| compound | space group | system | method | remark | result |
|---|---|---|---|---|---|
| TiMoCN | P3m1 | V_Mo⁰ defect (next to 3 C and 3 N), 32-site supercell | DFT (PBEsol) | - | density of states within about 0.4 eV of the Fermi level 0.490 states/eV per atom |
| Ga₃Al₃N₅P | P3m1 | Pb_Al defect (site 2 of 3), site fraction 1/9 | DFT (PBEsol) | - | density of states within about 0.4 eV of the Fermi level 0.088 states/eV per atom |
| MoW₃Ge₄Si₄ | I4mm | - | r2SCAN meta-GGA | - | density of states within about 0.4 eV of the Fermi level 0.142 states/eV per atom |
| FeB-type LaSi | Pnma | As substituting for Si, 1 in 16 | DFT (PBEsol) | - | density of states within about 0.4 eV of the Fermi level 0.800 states/eV per atom |
| TiNbSi2 | Immm | under +0.5% of biaxial strain in the (001) plane (on the ordered crystal's own axes) | DFT (PBEsol) | - | density of states within about 0.4 eV of the Fermi level 0.518 states/eV per atom |
| NaLiPt₄ | F4̄3m | - | SCAN | doubtful | density of states within about 0.4 eV of the Fermi level 0.363 states/eV per atom |
| LaGa₂ | Cmmm | Oᵢ⁰ defect, 24-atom simulation cell, -2.4% equibiaxial strain parallel to (112̄0) | r2SCAN meta-GGA | - | density of states within about 0.4 eV of the Fermi level 0.428 states/eV per atom |
| TaSiC₂ | P6₃mc | B_Si defect, site fraction 1/8 | DFT (PBE) | - | density of states within about 0.4 eV of the Fermi level 0.330 states/eV per atom |
| C15 YIr₂ | Fd3̄m | Hf_Y defect, site fraction 1/8 | DFT (PBEsol) | - | density of states within about 0.4 eV of the Fermi level 0.750 states/eV per atom |
| Ti₄Co₇Ge₆ | Im3̄m | Ge_Co⁰ defect (4-fold site), 34-site supercell | DFT (PBE) | - | density of states within about 0.4 eV of the Fermi level 0.726 states/eV per atom |
| NbW₂MoSe₈ | Pmm2 | - | DFT (PBE) | doubtful | density of states within about 0.4 eV of the Fermi level 0.281 states/eV per atom |
| Hf₂ZrCN₂ | P3̄m1 | - | revPBE | - | density of states within about 0.4 eV of the Fermi level 0.280 states/eV per atom |
| HfZr₂NbTi₄Si₈ | Pmm2 | - | DFT (PBE) | - | density of states within about 0.4 eV of the Fermi level 0.576 states/eV per atom |
| Hf2Si2PI | P4mm | - | r2SCAN meta-GGA | - | density of states within about 0.4 eV of the Fermi level 0.246 states/eV per atom |
| TiTa₂Co₉ | P3m1 | - | DFT (PBE) | - | density of states within about 0.4 eV of the Fermi level 1.319 states/eV per atom; spin polarisation near the Fermi level -32.15 %; largest spin moment on one atom 1.491 μB |
| Hf₂ZrSe₃Te₃ | P3m1 | Cl_Te defect (site 1 of 3), doped with 8.33% chlorine | DFT-LDA | doubtful | density of states within about 0.4 eV of the Fermi level 0.237 states/eV per atom |